First-principles data

Within mBJ, ordered CdSe0.25Te0.75 (space group Cm, #8) (-2.4% biaxial strain in the (100) plane) is found to have an effective mass of electrons of 0.16 mₑ. SnPtS4 (space group P-3m1, #164) (+1.5% biaxial strain in the (0001) plane) was studied in PBE+D3(BJ), where its effective mass of electrons equals 0.39 mₑ. germanium dioxide (space group Cc, #9) (+0.75% biaxial strain in the (001) plane) was studied in LDA, where its effective mass of electrons equals 0.52 mₑ. ordered Al0.5Ga0.5P (space group P3m1, #156) (+2% biaxial strain in the (0001) plane) was studied in PBE, where its effective mass of electrons equals 0.14 mₑ. alpha-silicon nitride (-1.5% biaxial strain in the (0001) plane) was studied in GFN1-xTB (tight binding), where its effective mass of electrons equals 0.93 mₑ. Measurements on Si3N4 (amorphous) find an electron mass of 0.5 m_e (film, approximate value). Within SCAN, Sr2TiSnO6 (space group P4/mmm, #123) (remark: doubtful) is found to have an effective mass of electrons of 0.70 mₑ. Within PBE, TeSnO4 (space group Cmmm, #65) is found to have an effective mass of electrons of 0.44 mₑ. Within PBE, ordered Ga0.5Al0.5N (space group Cm, #8) (+1% biaxial strain in the (010) plane) is found to have an effective mass of electrons of 0.23 mₑ.